DFT results

Fe5AlB4 in Pmmm by DFT-r2SCAN => heat of formation -0.27 eV per atom
Na2CdTiSe4 in Pc by r2SCAN+rVV10 => ρ_calc 3.74 g/cm³, energy above the convex hull of competing phases 82 meV atom⁻¹, cohesive energy per atom 3.52 eV per atom
Li2AgAsS4 in I-4, (211) surface plane by r2SCAN+rVV10 (remark: may be polar) => specific surface energy 0.55 J m⁻²
Lu2HfSnS6 in R3 by r2SCAN+rVV10 => bulk modulus K 75 GPa
LiCaMgAl2SbTe4 in P1 by r2SCAN+rVV10 => bulk modulus K 34 GPa
LiN3O4·2H2O in C2/c by G0W0 with the Bethe-Salpeter equation (from r2SCAN) => theoretical optical gap E_opt from G_0W_0 plus the Bethe-Salpeter equation 3.40 eV, lowest direct excitonic transition energy from G₀W₀ and the Bethe–Salpeter equation 3.46 eV, theoretical binding energy of the exciton associated with the optical gap 3.25 eV
Na2PaI6 in Pnnm by DFT-HSE06 => theoretical lowest direct bandgap 3.25 eV, theoretical electronic band gap Eg with SOC included 3.04 eV
CsGe in P-43n, (211) surface plane by DFT-r2SCAN => specific surface energy 0.26 J m⁻²
ErCo3Si2 in Imma, compare: mixture by RPBE against the same mixture relaxed again => RPBE energy relative to the mixture of competing phases -26 meV atom⁻¹
Nb2CuZn2Al in C2/m by DFT-PBEsol => ρ_calc 7.85 g/cm³, energy above the convex hull of competing phases 7 meV atom⁻¹, D(EF) 0.41 per eV per atom
NiRu in Pmmn, (110) surface by DFT-r2SCAN => work function 5.05 eV
La2HgO2Te2 in P42/nmc by DFT-HSE06 => net magnetization 0.00 Bohr magnetons per atom